Relaxed structures from a DFT study of Au on Ga's site at the Ga core of the Frank partial of vacancy type in GaAs (F-43m)

They can include metastable forms and reference structures, such as a clean host or a free molecule. Learned potentials proposed many of the starting structures, and made any amorphous part.

The defect in the dipole's cell (As308AuGa307), relaxed in r2SCAN:
616
Lattice="21.3215 -21.2769 -1.8854 20.0624 21.2769 1.9412 0 0 16.0337" pbc="T T T"
As 23.968 -11.874 0.049
Ga 26.286 -11.041 0.03
As 26.29 -8.583 0.036
Ga 28.537 -7.618 0.012
As 33.065 -7.455 0.036
Ga 7.867 -6.636 0.025
As 28.513 -5.21 0.028
Ga 24.009 -4.542 0.047
As 7.916 -4.167 0.019
Ga 30.557 -3.885 0.04
Ga 10.279 -3.614 -0.039
Ga 3.349 -2.949 0.01
Ga 37.636 -2.847 0.049
As 24.104 -2.108 0.047
Ga 29.547 -1.701 0.036
Ga 26.368 -1.227 0.028
As 3.496 -0.465 0.03
As 37.71 -0.35 0.041
As 19.105 -18.339 0.086
Ga 21.492 -17.579 0.087
As 21.583 -15.116 0.068
Ga 23.94 -14.337 0.057
Ga 16.947 -14.099 0.072
As 17.003 -11.634 0.065
Ga 19.347 -10.946 0.061
Ga 12.436 -10.402 0.068
As 19.379 -8.496 0.061
As 12.446 -7.946 0.079
Ga 21.7 -7.752 0.054
Ga 14.814 -7.386 0.054
Ga 35.269 -6.26 0.055
As 21.709 -5.306 0.056
As 14.848 -4.955 0.058
Ga 17.193 -4.323 0.067
As 35.278 -3.733 0.05
As 17.249 -1.904 0.092
Ga 19.562 -1.165 0.075
Ga 12.704 -0.589 0.092
Ga 14.961 2.123 0.223
As 12.606 1.742 0.872
Ga 9.473 7.567 1.789
As 7.359 6.183 1.939
As 14.101 7.661 1.937
As 9.529 10.026 1.879
Ga 11.679 11.333 1.918
Ga 25.606 11.592 1.917
As 25.57 14.045 1.947
As 18.626 14.344 1.947
Ga 20.946 15.185 1.899
As 21.025 17.626 1.917
Ga 27.459 -14.291 2.035
As 27.472 -11.789 2.042
Ga 29.684 -10.626 2.019
As 29.76 -8.163 2.035
Ga 25.15 -7.767 2.043
As 8.955 -7.57 2.037
Ga 31.891 -6.786 2.045
As 25.152 -5.316 2.047
Ga 27.412 -4.389 2.032
As 31.889 -4.275 2.045
As 4.488 -3.853 2.009
Ga 6.88 -3.178 2.021
Ga 34.055 -2.934 2.048
As 27.731 -1.958 2.035
As 7.165 -0.659 2.015
As 34.068 -0.305 2.039
Ga 4.809 0.317 2.011
Ga 38.947 0.459 2.044
Ga 31.878 0.993 2.03
Ga 25.301 1.95 2.039
As 4.968 2.819 2.005
As 32.159 3.475 2.02
Ga 7.375 3.605 2.015
Ga 34.543 4.033 2.02
As 25.309 4.357 2.032
Ga 27.653 4.926 2.022
As 34.654 6.519 2.007
As 27.733 7.358 2.002
As 20.867 7.789 2.031
Ga 30.11 7.864 2
Ga 23.19 8.53 2.031
Ga 16.349 8.596 1.983
As 30.134 10.32 1.984
As 16.316 11.037 1.97
As 23.294 10.967 1.979
Ga 18.636 11.889 2.023
As 22.68 -18.406 2.096
Ga 17.938 -17.489 2.09
As 25.118 -15.147 2.064
As 18.064 -15.01 2.076
Ga 20.424 -14.276 2.073
As 20.48 -11.812 2.064
As 13.551 -11.335 2.062
Ga 22.815 -11.044 2.055
Ga 15.902 -10.714 2.068
As 22.841 -8.585 2.054
As 15.922 -8.263 2.069
Ga 18.269 -7.619 2.065
Ga 11.306 -6.963 2.053
As 18.295 -5.182 2.072
As 11.323 -4.479 2.062
Ga 20.609 -4.451 2.063
Ga 13.733 -4.111 2.063
As 20.69 -2.013 2.067
As 13.708 -1.715 2.073
Ga 22.997 -1.246 2.056
Ga 16.087 -1.069 2.083
As 22.992 1.182 2.054
As 16.263 1.324 2.099
Ga 18.53 2.108 2.072
As 18.55 4.542 2.058
Ga 14 5.267 2.136
Ga 20.837 5.34 2.05
As 11.575 4.747 2.542
As 12.749 1.5 3.39
As 10.849 6.884 3.667
Ga 12.895 8.281 3.914
As 12.881 10.713 3.931
As 15.14 14.252 3.947
As 22.042 14.3 3.859
Ga 24.423 14.93 3.933
As 17.496 17.604 3.944
Ga 19.864 18.408 3.943
As 19.965 20.884 3.938
Ga 26.274 -11.041 4.047
As 26.281 -8.581 4.05
As 12.446 -7.937 4.035
Ga 28.513 -7.585 4.032
As 33.07 -7.469 4.048
Ga 7.825 -6.657 4.033
As 28.499 -5.187 4.043
As 7.887 -4.179 4.049
Ga 30.555 -3.882 4.048
Ga 3.343 -2.972 4.007
Ga 29.545 -1.699 4.018
Ga 26.371 -1.233 4.049
As 3.497 -0.483 3.986
As 37.708 -0.351 4.048
Ga 1.161 0.397 3.985
As 30.537 0.498 4.039
Ga 35.359 0.517 4.034
Ga 15.046 2.116 4.034
As 8.554 2.609 4.042
As 35.618 3.049 4.029
Ga 3.749 3.651 3.991
As 28.74 4.115 4.046
Ga 31.127 4.479 4.037
As 31.215 6.937 4.012
Ga 33.578 7.482 4.014
As 24.283 7.614 4.022
As 17.453 7.798 4.01
Ga 26.62 8.272 3.986
Ga 19.759 8.637 4.045
As 26.653 10.705 3.96
Ga 29.023 11.245 3.987
Ga 15.119 11.774 3.963
Au 22.087 11.811 4.005
Ga 17.458 15.134 3.956
As 19.108 -18.344 4.096
Ga 21.494 -17.583 4.101
As 21.581 -15.119 4.08
Ga 23.937 -14.342 4.072
Ga 16.946 -14.105 4.077
As 23.961 -11.877 4.062
As 17.003 -11.64 4.069
Ga 19.348 -10.948 4.068
Ga 12.441 -10.392 4.05
As 19.38 -8.498 4.068
Ga 21.703 -7.754 4.06
Ga 14.811 -7.368 4.078
Ga 35.27 -6.264 4.063
As 21.712 -5.309 4.064
As 14.837 -4.931 4.09
Ga 24.013 -4.545 4.053
Ga 17.189 -4.322 4.077
As 35.277 -3.735 4.051
Ga 37.635 -2.848 4.059
As 24.105 -2.111 4.06
As 17.247 -1.902 4.069
Ga 19.561 -1.163 4.062
Ga 12.706 -0.788 4.133
Ga 8.242 0.106 4.14
As 26.402 1.147 4.052
As 19.565 1.269 4.1
Ga 21.864 2.023 4.06
As 15.177 4.511 4.098
As 21.92 4.459 4.052
Ga 24.231 5.187 4.053
Ga 17.441 5.359 4.061
As 19.693 11.088 4.086
Ga 10.257 -3.652 4.166
Ga 11.028 3.09 4.253
As 10.347 -1.231 4.806
Ga 28.616 1.825 4.803
Ga 9.557 7.324 5.792
As 9.593 9.873 5.838
As 7.347 6.144 5.901
Ga 11.678 11.31 5.935
As 25.522 14.007 5.948
Ga 20.95 15.07 5.915
As 21.032 17.55 5.941
Ga 27.493 -14.313 6.048
As 27.486 -11.806 6.039
Ga 29.713 -10.67 5.964
As 29.771 -8.191 6.009
As 8.958 -7.58 6.039
Ga 31.888 -6.785 6.045
As 4.458 -3.865 6.02
Ga 6.824 -3.178 6.05
As 34.127 -0.336 6.047
Ga 4.662 0.331 6.018
Ga 31.936 0.872 6.039
Ga 25.227 1.907 6.047
As 4.95 2.816 5.993
As 32.156 3.412 6.029
Ga 7.375 3.595 6.015
Ga 34.528 4.022 6.031
As 25.349 4.333 6.04
Ga 27.677 5.058 6.03
As 34.652 6.51 6.02
As 13.986 7.522 5.95
As 27.717 7.454 6.013
As 20.867 7.726 6.027
Ga 30.111 7.881 6.011
Ga 16.241 8.515 5.998
As 30.137 10.334 5.996
As 23.18 10.797 6.003
As 16.215 10.975 5.999
Ga 25.496 11.544 5.957
Ga 18.504 11.843 6.034
As 18.6 14.306 5.97
As 22.691 -18.407 6.107
Ga 17.937 -17.489 6.097
As 25.136 -15.15 6.072
As 18.061 -15.009 6.084
Ga 20.42 -14.275 6.081
As 20.479 -11.811 6.073
As 13.54 -11.315 6.068
Ga 22.812 -11.041 6.066
Ga 15.9 -10.727 6.072
As 22.839 -8.583 6.065
As 15.923 -8.283 6.071
Ga 25.148 -7.762 6.054
Ga 18.267 -7.625 6.072
Ga 11.346 -7.096 6.063
As 25.151 -5.311 6.059
As 18.29 -5.191 6.077
As 11.404 -4.668 6.075
Ga 20.604 -4.458 6.068
Ga 27.41 -4.381 6.051
As 31.888 -4.27 6.052
Ga 13.74 -4.012 6.097
Ga 34.07 -2.95 6.056
As 20.662 -2.023 6.073
As 27.748 -1.953 6.051
As 13.852 -1.568 6.141
Ga 22.974 -1.258 6.062
Ga 16.202 -1.034 6.09
As 6.919 -0.645 6.075
Ga 38.958 0.452 6.052
As 22.946 1.169 6.061
As 16.055 1.369 6.14
Ga 18.388 2.107 6.089
As 18.508 4.533 6.084
Ga 13.897 5.074 6.082
Ga 20.809 5.287 6.06
Ga 23.206 8.4 6.072
As 12.108 3.429 6.389
As 10.379 -1.19 7.334
Ga 28.616 1.826 7.277
As 10.701 6.859 7.85
Ga 12.825 8.2 7.949
As 22.097 14.213 7.928
Ga 19.874 18.397 7.949
As 19.993 20.878 7.944
Ga 26.287 -11.041 8.047
Ga 28.536 -7.617 8.028
Ga 7.855 -6.647 8.041
As 28.511 -5.209 8.045
As 7.909 -4.176 8.035
Ga 10.272 -3.621 7.976
Ga 3.349 -2.965 8.027
Ga 26.367 -1.228 8.044
As 3.495 -0.477 8.047
Ga 8.329 0.202 7.956
Ga 1.16 0.396 8.022
As 30.537 0.496 8.038
As 26.404 1.151 8.043
As 8.585 2.818 8.043
As 35.619 3.045 8.035
Ga 3.769 3.65 7.999
As 28.741 4.12 8.016
Ga 31.129 4.479 8.018
Ga 24.24 5.149 8.047
As 31.216 6.937 8.014
Ga 33.575 7.495 8.018
As 17.444 7.778 7.997
Ga 26.621 8.263 8.039
Ga 19.739 8.581 8.011
As 12.847 10.66 7.956
As 26.632 10.695 7.988
As 19.728 11.027 8.002
Ga 29.006 11.241 7.993
Ga 22.066 11.747 7.956
Ga 15.072 11.759 7.992
As 15.129 14.245 7.962
Ga 24.441 14.937 7.952
Ga 17.451 15.133 7.968
As 17.497 17.603 7.954
As 19.107 -18.341 8.103
Ga 21.493 -17.577 8.102
As 21.583 -15.114 8.083
Ga 23.94 -14.337 8.073
Ga 16.949 -14.1 8.087
As 23.968 -11.874 8.066
As 17.006 -11.635 8.078
Ga 19.35 -10.947 8.076
Ga 12.431 -10.403 8.081
As 26.289 -8.583 8.053
As 19.379 -8.497 8.077
As 12.441 -7.948 8.093
Ga 21.7 -7.752 8.07
As 33.063 -7.457 8.057
Ga 14.81 -7.389 8.069
Ga 35.266 -6.259 8.077
As 21.708 -5.307 8.073
As 14.844 -4.958 8.074
Ga 24.009 -4.543 8.063
Ga 17.19 -4.327 8.083
Ga 30.555 -3.885 8.057
As 35.276 -3.733 8.07
Ga 37.636 -2.849 8.071
As 24.103 -2.109 8.064
As 17.244 -1.909 8.108
Ga 29.544 -1.701 8.051
Ga 19.559 -1.173 8.091
Ga 12.699 -0.595 8.11
As 37.709 -0.353 8.06
Ga 35.36 0.515 8.058
As 19.567 1.257 8.063
Ga 21.864 2.012 8.068
As 21.925 4.443 8.058
As 15.11 4.52 8.126
Ga 17.386 5.349 8.093
As 24.297 7.563 8.071
Ga 14.955 2.117 8.24
Ga 10.73 4.353 8.165
As 12.599 1.736 8.89
Ga 9.47 7.565 9.81
As 9.521 10.023 9.904
Ga 11.668 11.331 9.95
Ga 20.977 15.085 9.941
Ga 29.679 -10.625 10.041
Ga 27.41 -4.388 10.049
As 4.501 -3.839 10.031
Ga 6.89 -3.17 10.038
As 7.171 -0.655 10.033
Ga 4.811 0.315 10.026
Ga 31.876 0.992 10.046
As 4.968 2.817 10.021
As 32.16 3.474 10.036
Ga 7.375 3.604 10.032
Ga 34.544 4.031 10.036
Ga 27.653 4.919 10.043
As 7.357 6.181 9.957
As 34.656 6.518 10.023
As 27.736 7.352 10.026
As 14.092 7.655 9.951
As 20.846 7.742 10.029
Ga 30.111 7.861 10.021
Ga 23.163 8.472 10.035
Ga 16.337 8.585 9.995
As 30.126 10.318 10
As 23.182 10.914 9.995
As 16.3 11.026 9.984
Ga 25.521 11.595 9.98
Ga 18.609 11.863 10.006
As 25.553 14.045 9.966
As 18.631 14.319 9.97
As 21.042 17.551 9.953
As 22.68 -18.401 10.11
Ga 17.937 -17.487 10.104
As 25.118 -15.146 10.082
As 18.064 -15.009 10.091
Ga 20.425 -14.276 10.089
Ga 27.459 -14.291 10.054
As 20.48 -11.812 10.081
As 27.469 -11.789 10.062
As 13.557 -11.336 10.071
Ga 22.815 -11.043 10.072
Ga 15.906 -10.714 10.08
As 22.84 -8.585 10.071
As 15.922 -8.264 10.084
As 29.757 -8.162 10.053
Ga 25.149 -7.766 10.06
As 8.957 -7.568 10.054
Ga 18.268 -7.62 10.081
Ga 11.306 -6.963 10.069
Ga 31.887 -6.785 10.063
As 25.151 -5.315 10.064
As 18.294 -5.184 10.088
As 11.322 -4.479 10.078
Ga 20.608 -4.452 10.08
As 31.886 -4.274 10.062
Ga 13.73 -4.113 10.08
Ga 34.052 -2.932 10.066
As 20.688 -2.017 10.085
As 27.729 -1.957 10.054
As 13.706 -1.718 10.091
Ga 22.995 -1.25 10.073
Ga 16.083 -1.074 10.101
As 34.066 -0.305 10.055
Ga 38.952 0.456 10.06
As 22.991 1.176 10.074
As 16.257 1.317 10.115
Ga 25.303 1.934 10.066
Ga 18.524 2.096 10.088
As 25.313 4.336 10.068
As 18.539 4.525 10.073
Ga 20.828 5.304 10.058
Ga 13.995 5.262 10.153
As 11.571 4.745 10.56
As 12.747 1.5 11.406
As 10.85 6.883 11.686
Ga 12.898 8.279 11.934
As 19.968 20.874 11.95
Ga 28.511 -7.584 12.049
Ga 3.351 -2.959 12.028
Ga 29.543 -1.699 12.035
As 3.499 -0.473 12.005
Ga 1.162 0.405 11.993
Ga 35.36 0.518 12.049
As 35.618 3.049 12.045
Ga 3.75 3.653 12.006
As 31.22 6.933 12.029
Ga 33.582 7.481 12.03
As 24.277 7.619 12.04
As 17.442 7.784 12.02
Ga 26.617 8.273 12.004
Ga 19.74 8.59 12.037
As 12.891 10.711 11.953
As 26.646 10.706 11.978
As 19.749 11.038 12.019
Ga 29.019 11.249 11.998
Ga 15.134 11.772 11.989
Ga 22.078 11.794 12
As 15.145 14.25 11.966
As 22.116 14.251 11.961
Ga 24.471 14.963 11.976
Ga 17.466 15.128 11.973
As 17.5 17.599 11.961
Ga 19.872 18.394 11.953
As 19.104 -18.335 12.113
Ga 21.493 -17.582 12.116
As 21.581 -15.118 12.097
Ga 23.936 -14.341 12.089
Ga 16.947 -14.104 12.093
As 23.958 -11.876 12.08
As 17.003 -11.639 12.085
Ga 26.271 -11.04 12.065
Ga 19.348 -10.948 12.085
Ga 12.454 -10.39 12.058
As 26.279 -8.581 12.067
As 19.379 -8.498 12.084
As 12.45 -7.935 12.05
Ga 21.701 -7.754 12.077
As 33.07 -7.469 12.064
Ga 14.813 -7.366 12.095
Ga 7.858 -6.638 12.06
Ga 35.269 -6.263 12.076
As 21.711 -5.309 12.082
As 28.498 -5.186 12.061
As 14.839 -4.929 12.107
Ga 24.012 -4.545 12.072
Ga 17.189 -4.321 12.093
As 7.899 -4.164 12.068
Ga 30.553 -3.881 12.065
As 35.276 -3.735 12.065
Ga 37.633 -2.847 12.073
As 24.103 -2.112 12.08
As 17.247 -1.902 12.086
Ga 19.56 -1.162 12.079
Ga 26.37 -1.238 12.073
As 37.707 -0.35 12.061
As 30.538 0.496 12.056
As 26.403 1.141 12.079
As 19.564 1.268 12.118
Ga 21.863 2.022 12.078
Ga 15.043 2.115 12.051
As 8.555 2.614 12.061
As 28.744 4.109 12.063
As 15.173 4.507 12.113
As 21.917 4.455 12.071
Ga 31.13 4.476 12.054
Ga 24.225 5.19 12.076
Ga 17.435 5.351 12.076
Ga 10.266 -3.64 12.185
Ga 12.709 -0.786 12.151
Ga 8.247 0.112 12.157
Ga 11.029 3.091 12.273
As 10.352 -1.222 12.827
Ga 28.618 1.821 12.822
Ga 9.56 7.326 13.81
As 7.349 6.146 13.92
As 9.597 9.875 13.856
Ga 29.713 -10.669 13.978
As 29.771 -8.19 14.025
As 4.467 -3.846 14.041
Ga 4.665 0.341 14.035
As 4.952 2.823 14.01
As 32.158 3.41 14.046
Ga 7.376 3.598 14.033
Ga 34.529 4.023 14.048
Ga 27.68 5.057 14.043
As 34.653 6.511 14.038
As 14 7.528 13.967
As 27.722 7.451 14.023
As 20.863 7.746 14.041
Ga 30.116 7.882 14.024
Ga 16.258 8.521 14.016
Ga 23.177 8.488 14.042
As 30.157 10.333 13.994
As 23.196 10.929 14.009
As 16.293 10.984 14
Ga 11.685 11.31 13.952
Ga 25.541 11.584 13.988
Ga 18.609 11.848 14.032
As 25.562 14.038 13.984
As 18.627 14.311 13.982
Ga 20.971 15.098 13.963
As 21.039 17.564 13.96
As 22.691 -18.403 14.124
Ga 17.934 -17.485 14.115
As 25.136 -15.148 14.09
As 18.06 -15.006 14.102
Ga 20.42 -14.275 14.099
Ga 27.493 -14.312 14.065
As 20.476 -11.811 14.091
As 27.486 -11.805 14.055
As 13.542 -11.314 14.084
Ga 22.81 -11.041 14.084
Ga 15.901 -10.727 14.089
As 22.838 -8.583 14.083
As 15.924 -8.282 14.088
Ga 25.147 -7.762 14.072
As 8.979 -7.572 14.061
Ga 18.267 -7.624 14.09
Ga 11.361 -7.087 14.082
Ga 31.888 -6.783 14.06
As 25.151 -5.311 14.077
As 18.291 -5.189 14.094
As 11.412 -4.659 14.093
Ga 20.604 -4.456 14.086
Ga 27.41 -4.382 14.07
As 31.889 -4.269 14.067
Ga 13.746 -4.006 14.114
Ga 6.833 -3.166 14.068
Ga 34.071 -2.949 14.072
As 20.662 -2.021 14.091
As 27.75 -1.955 14.071
Ga 22.973 -1.254 14.082
Ga 16.207 -1.027 14.107
As 6.923 -0.636 14.092
As 34.129 -0.335 14.063
Ga 38.952 0.464 14.066
Ga 31.938 0.871 14.056
As 22.945 1.174 14.082
Ga 25.225 1.912 14.07
Ga 18.392 2.118 14.106
As 25.348 4.343 14.06
As 18.513 4.543 14.101
Ga 13.902 5.079 14.1
Ga 20.813 5.305 14.077
As 13.858 -1.562 14.158
As 16.061 1.375 14.157
As 12.112 3.434 14.407
Ga 28.619 1.827 15.295
As 10.383 -1.183 15.354
As 10.71 6.863 15.866
Ga 19.863 18.434 15.945
Ga 8.33 0.205 15.975
Ga 1.157 0.4 16.038
Ga 3.768 3.652 16.016
As 28.742 4.121 16.032
Ga 31.129 4.48 16.034
Ga 24.233 5.199 16.048
As 31.217 6.938 16.029
Ga 33.576 7.497 16.034
As 17.46 7.792 16.018
Ga 12.837 8.204 15.964
Ga 26.623 8.269 16.042
Ga 19.756 8.606 16.041
As 12.876 10.665 15.963
As 26.699 10.697 15.971
As 19.777 11.052 16.048
Ga 29.052 11.247 15.994
Ga 15.115 11.761 15.99
Ga 22.116 11.807 16.041
As 15.134 14.247 15.97
As 22.108 14.263 15.973
Ga 24.46 14.96 15.983
Ga 17.452 15.134 15.975
As 17.497 17.608 15.963
As 19.987 20.904 15.95
As 30.539 0.496 16.056
Ga 35.361 0.515 16.075
As 26.406 1.153 16.06
As 19.571 1.268 16.08
Ga 21.867 2.03 16.087
As 8.586 2.82 16.061
As 35.618 3.046 16.053
As 15.119 4.527 16.144
As 21.926 4.467 16.079
Ga 17.395 5.362 16.111
As 24.28 7.632 16.052
Ga 10.733 4.356 16.183
